Formula  Space group  Functional  Result
RbHg2InCl8  P-1  r2SCAN+rVV10  magnitude of the Hg quadrupole coupling constant 428 MHz; highest nuclear quadrupole resonance frequency of mercury 218 MHz
BaAu2Sn4  No. 136  r²SCAN  magnitude of the Au quadrupole coupling constant 71.6 MHz; highest nuclear quadrupole resonance frequency of gold 36.4 MHz
Sr2Ir3AuSb4  No. 115  r²SCAN  magnitude of the Au quadrupole coupling constant 28.2 MHz; highest nuclear quadrupole resonance frequency of gold 14.1 MHz
CaAu2SiTe4  No. 23  r2SCAN+rVV10  magnitude of the Au quadrupole coupling constant 516 MHz; highest nuclear quadrupole resonance frequency of gold 258 MHz
Cu2HgSiSeS3  Cm  r²SCAN  magnitude of the Hg quadrupole coupling constant 148 MHz; highest nuclear quadrupole resonance frequency of mercury 77.9 MHz; silicon electric field gradient (EFG) asymmetry parameter 0.68
LaNbSi  No. 129  r²SCAN  magnitude of the Nb quadrupole coupling constant 7.22 MHz; highest nuclear quadrupole resonance frequency of niobium 1.20 MHz; Vzz at the Si nucleus -0.21 ×10²¹ V/m²; silicon electric field gradient (EFG) asymmetry parameter 0.01
BaIrGe2  No. 63  r²SCAN  magnitude of the Ir quadrupole coupling constant 317 MHz; highest nuclear quadrupole resonance frequency of iridium 165 MHz
LaAuO3  P21/m  r²SCAN  magnitude of the Au quadrupole coupling constant 244 MHz; highest nuclear quadrupole resonance frequency of gold 131 MHz
CsAuO2  No. 63  r²SCAN  magnitude of the Au quadrupole coupling constant 189 MHz; highest nuclear quadrupole resonance frequency of gold 102 MHz
Ti2AuGa3  No. 44  r²SCAN  magnitude of the Au quadrupole coupling constant 88.3 MHz; highest nuclear quadrupole resonance frequency of gold 44.5 MHz
NiRu4Ir  No. 38  r²SCAN  magnitude of the Ir quadrupole coupling constant 28.1 MHz; highest nuclear quadrupole resonance frequency of iridium 14.1 MHz
Ba8IrIn2  No. 12  r²SCAN  magnitude of the In quadrupole coupling constant 87.6 MHz; highest nuclear quadrupole resonance frequency of indium 14.0 MHz
GdRuIrSi2  No. 119  r²SCAN  magnitude of the Ru quadrupole coupling constant 15.2 MHz; highest nuclear quadrupole resonance frequency of ruthenium 4.55 MHz; Vzz at the Ir nucleus 10.4 ×10²¹ V/m²; iridium electric field gradient (EFG) asymmetry parameter 0.00; magnitude of the Ir quadrupole coupling constant 205 MHz; highest nuclear quadrupole resonance frequency of iridium 102 MHz
Y4Ir2Au  No. 166  r²SCAN  magnitude of the Au quadrupole coupling constant 6.38 MHz; highest nuclear quadrupole resonance frequency of gold 3.19 MHz
CaIr6Ga12  No. 166  r²SCAN  magnitude of the Ir quadrupole coupling constant 198 MHz; highest nuclear quadrupole resonance frequency of iridium 113 MHz
CoAuF5  C2/c  r2SCAN+U  magnitude of the Au quadrupole coupling constant 300 MHz; highest nuclear quadrupole resonance frequency of gold 151 MHz